The O atom (of those within 4 Å) whose 1s level changes most at interstitial H (charge -1) in amorphous InGaZnO_x (In/Ga/Zn molar ratio 1/1/2) was studied in r2SCAN ΔSCF (remark: not checked against measurements; a learned potential made the glass; without the cell's charged background, about 0.2 eV higher per unit of positive charge; some sites include a lasting rearrangement of the glass; most sites probably have a lower form), where its core-level O 1s binding-energy shift (relative to its element's mean in the defect-free film, mean over 21 sites) equals -0.18 eV, its core-level O 1s binding-energy shift (relative to its element's mean in the defect-free film, lowest of 21 sites) equals -0.80 eV, its core-level O 1s binding-energy shift (relative to its element's mean in the defect-free film, highest of 21 sites) equals 0.45 eV, its core-level O 1s binding-energy shift (relative to its element's mean in the defect-free film, mean over the 5 sites where it's bonded to 2 In and 2 Zn) equals -0.27 eV and its core-level O 1s binding-energy shift (relative to its element's mean in the defect-free film, mean over the 4 sites where it's bonded to 1 In, 1 Ga and 2 Zn) equals 0.13 eV.
Within LAK + Boltzmann transport with a constant relaxation time, Hf3Cu4Ge2 (P-62m) (r2SCAN structure) (remark: the same calculation in r2SCAN missed its lab check on Hall coefficients for a constant mean free path) is found to have an ordinary weak-field Hall coefficient at 295 K (negative if electron-like) (field along a) of -3.01 ×10⁻¹⁰ m³/C, an ordinary weak-field Hall coefficient at 295 K (negative if electron-like) (field along c) of 5.50 ×10⁻¹⁰ m³/C and an ordinary weak-field Hall coefficient at 295 K (negative if electron-like) (averaged over directions) of -0.172 ×10⁻¹⁰ m³/C.
Within r²SCAN, a struck Ge lattice atom in ordered Si0.5Ge0.5 (F-43m) (144-atom simulation box at 0 K, individual trajectory at recoil energy 17.2 eV, 4 bonded Si neighbours, impulse along [-0.08 -1 -0.75] at 33° to the direction towards one of them, Ge atom 3.9 Å forward along the recoil axis and 0.6 Å off it) (remark: not checked against measurements) is found to have a potential energy over the perfect crystal's (at the trajectory's highest frame) of 14.32 eV.
Within r2SCAN+rVV10//rev-vdW-DF2, atomic Cl adsorbed on Si-terminated CoSi2(111) precovered with 2.7 Co per nm² (1.12 nm² cell) (remark: the same calculation in rev-vdW-DF2 missed its lab check on clean surfaces; may include the slab's own magnetism) is found to have an adsorption energy (negative if bound) of -3.18 eV and a change in adsorption energy from the clean surface (positive if weaker) of 0.19 eV.